DFT results

Compound  Case  Theory  Remark  Result
a-In–Ga–Zn–O with cation ratio In:Ga:Zn = 2:1:3  O atom (bonded to 2 In and 1 Zn; 3.75 Å from the defect) at an O vacancy holding two H (charge +2; as one H on metal and a hydroxyl; the missing O was bonded to 4 In; nearest metals In at 2.2 Å, In at 2.2 Å, In at 2.5 Å, Zn at 3.0 Å and In at 3.1 Å)  LAK on r2SCAN geometries  such values missed their lab check; a learned potential made the glass; includes a lasting rearrangement of the glass  quadrupole coupling C_Q of ¹⁷O -3.48 MHz
amorphous oxide of In and Ga in the atomic ratio 1:5  O atom (bonded to 1 In and 2 Ga; 3.74 Å from the defect) at an O vacancy holding two H (charge 0; as two H on metals; the missing O was bonded to 3 Ga; nearest metals Ga at 1.9 Å, Ga at 2.0 Å, Ga at 2.1 Å, Ga at 3.7 Å and Ga at 3.9 Å)  LAK on r2SCAN geometries  such values missed their lab check; a learned potential made the glass  quadrupole coupling C_Q of ¹⁷O 5.66 MHz
amorphous Ga-Zn oxide (Ga:Zn = 5:1)  O atom (bonded to 3 Ga; 2.34 Å from the defect) at an O vacancy holding one H (charge -1; as H on metal; the missing O was bonded to 2 Ga and 2 Zn; nearest metals Zn at 1.6 Å, Ga at 1.8 Å, Ga at 2.1 Å, Zn at 2.2 Å and Ga at 3.2 Å)  HSE06 on r2SCAN geometries  such values missed their lab check; a learned potential made the glass; metals trap two of the electrons  quadrupole coupling C_Q of ¹⁷O -5.90 MHz
a-In–Ga–Zn–O with cation ratio In:Ga:Zn = 2:3:1  O atom (bonded to 2 In and 2 Ga; 2.46 Å from the defect) at interstitial H (charge -1; as H on metal; nearest metals Ga at 1.9 Å, Ga at 2.0 Å, In at 2.0 Å, Zn at 2.6 Å and In at 3.3 Å)  HSE06 on r2SCAN geometries  such values missed their lab check; a learned potential made the glass; usually not the lowest form at this charge  quadrupole coupling C_Q of ¹⁷O -3.43 MHz
amorphous oxide of In and Ga in the atomic ratio 1:2  O atom (bonded to 1 In and 2 Ga; 3.90 Å from the defect) at interstitial H (charge -1; as a hydroxyl; nearest metals Ga at 2.4 Å, In at 2.7 Å, Ga at 2.8 Å, Ga at 3.1 Å and Ga at 3.2 Å)  HSE06 on r2SCAN geometries  such values missed their lab check; a learned potential made the glass; metals trap two of the electrons, and in HSE06 such forms are almost never as stable as charge +1; includes a lasting rearrangement of the glass  quadrupole coupling C_Q of ¹⁷O 6.20 MHz
amorphous oxide of In and Zn in the atomic ratio 1:5  O atom (of a hydroxyl; neighbours Zn at 1.97 Å (which has 4 O), Zn at 2.01 Å (4 O), Zn at 2.02 Å (4 O); H at 1.032 Å; 1.03 Å from the defect) at interstitial H (charge +1; as a hydroxyl; nearest metals Zn at 2.3 Å, Zn at 2.3 Å, Zn at 2.6 Å, Zn at 2.6 Å and Zn at 2.7 Å)  HSE06 on r2SCAN geometries  such values missed their lab check; a learned potential made the glass  quadrupole coupling C_Q of ¹⁷O 3.37 MHz; field-gradient asymmetry η 0.69
a-In–Ga–Zn–O with cation ratio In:Ga:Zn = 3:1:2  O atom (bonded to 3 In and 1 Zn; 2.86 Å from the defect) at an O vacancy with one H 2.8 Å away (charge -1; as H on metal; the missing O was bonded to 1 In, 1 Ga and 2 Zn; the metals nearest to the vacant site are Ga at 1.5 Å, In at 1.8 Å, Zn at 2.7 Å, Zn at 2.9 Å and Zn at 3.0 Å)  LAK on r2SCAN geometries  such values missed their lab check; a learned potential made the glass; it may ionize in a larger cell; metals trap two of the electrons, and in HSE06 such forms are almost never as stable as charge +1  quadrupole coupling C_Q of ¹⁷O 2.19 MHz
InGaZnO₄ (amorphous, quench rate = 3 K/ps)  O atom (bonded to 3 In and 1 Ga; 3.85 Å from the defect) at an O vacancy holding one H (charge -1; as H on metal; the missing O was bonded to 1 In, 1 Ga and 1 Zn; nearest metals Zn at 1.7 Å, In at 2.0 Å, Ga at 2.6 Å, Ga at 3.4 Å and Ga at 3.6 Å)  HSE06 on r2SCAN geometries  such values missed their lab check; a learned potential made the glass; metals trap two of the electrons, and in HSE06 such forms are almost never as stable as charge +1  quadrupole coupling C_Q of ¹⁷O 2.01 MHz
amorphous oxide of Ga and Zn in the atomic ratio 1:5  O atom (bonded to 4 Zn; 2.75 Å from the defect) at interstitial H (charge -1; as H on metal; nearest metals Zn at 1.6 Å, Zn at 1.7 Å, Ga at 3.3 Å, Zn at 3.4 Å and Zn at 3.5 Å)  HSE06 on r2SCAN geometries  such values missed their lab check; a learned potential made the glass; usually not the lowest form at this charge; includes a lasting rearrangement of the glass  quadrupole coupling C_Q of ¹⁷O -1.97 MHz
amorphous oxide of In and Zn in the atomic ratio 1:2  O atom (bonded to 1 In and 3 Zn at 2.02 to 2.14 Å), defect-free, quenched sample 3  LAK on r2SCAN geometries  such values missed their lab check; a learned potential made the glass; the sign means little, as η is near 1  quadrupole coupling C_Q of ¹⁷O 2.97 MHz
glassy In₂O₃  O atom (bonded to 3 In; 3.29 Å from the defect) at interstitial H (charge -1; as H on metal; nearest metals In at 1.9 Å, In at 2.0 Å, In at 2.8 Å, In at 3.3 Å and In at 3.6 Å)  r2SCAN meta-GGA  such values missed their lab check; a learned potential made the glass; usually not the lowest form at this charge  quadrupole coupling C_Q of ¹⁷O 5.37 MHz; field-gradient asymmetry η 0.20
amorphous oxide of In and Zn in the atomic ratio 2:1  O atom (bonded to 3 In and 1 Zn; 3.90 Å from the defect) at an O vacancy holding one H (charge +1; as H on metal; the missing O was bonded to 4 In; nearest metals In at 2.1 Å, In at 2.2 Å, In at 2.4 Å, In at 2.8 Å and Zn at 3.7 Å)  HSE06 on r2SCAN geometries  such values missed their lab check; a learned potential made the glass; the structure isn't a minimum in HSE06; the sign means little, as η is near 1  quadrupole coupling C_Q of ¹⁷O -3.43 MHz
amorphous In-Zn oxide (In:Zn = 5:1)  O atom (bonded to 3 In and 1 Zn at 2.10 to 2.18 Å), defect-free, quenched sample 7  r2SCAN with semicore states  such values missed their lab check; a learned potential made the glass  quadrupole coupling C_Q of ¹⁷O -2.31 MHz
amorphous oxide of Ga and Zn in the atomic ratio 1:2  O atom (bonded to 1 Ga and 2 Zn; 3.53 Å from the defect) at interstitial H (charge -1; as a hydroxyl; nearest metals Ga at 2.4 Å, Zn at 2.5 Å, Zn at 2.5 Å, Zn at 2.7 Å and Zn at 2.7 Å)  HSE06 on r2SCAN geometries  such values missed their lab check; a learned potential made the glass; metals trap two of the electrons, and in HSE06 such forms are almost never as stable as charge +1; includes a lasting rearrangement of the glass  quadrupole coupling C_Q of ¹⁷O 4.18 MHz
amorphous In-Ga oxide (In:Ga = 1:1)  O atom (bonded to 2 In and 2 Ga; 3.31 Å from the defect) at interstitial H (charge -1; as a hydroxyl; nearest metals In at 2.4 Å, Ga at 2.4 Å, Ga at 2.5 Å, Ga at 2.8 Å and Ga at 3.1 Å)  LAK on r2SCAN geometries  such values missed their lab check; a learned potential made the glass; it may ionize in a larger cell; metals trap two of the electrons, and in HSE06 such forms are almost never as stable as charge +1  quadrupole coupling C_Q of ¹⁷O -2.23 MHz
a-In–Ga–Zn–O with cation ratio In:Ga:Zn = 3:2:1  O atom (neighbours Ga at 1.87 Å (which has 5 O), In at 2.22 Å (6 O), In at 2.24 Å (5 O), In at 2.28 Å (5 O); 2.54 Å from the defect) at interstitial H (charge -1; as H on metal; nearest metals In at 1.8 Å, Ga at 2.4 Å, Ga at 2.9 Å, In at 2.9 Å and Zn at 3.0 Å)  LAK on r2SCAN geometries  such values missed their lab check; a learned potential made the glass; usually not the lowest form at this charge  quadrupole coupling C_Q of ¹⁷O 1.42 MHz; field-gradient asymmetry η 0.72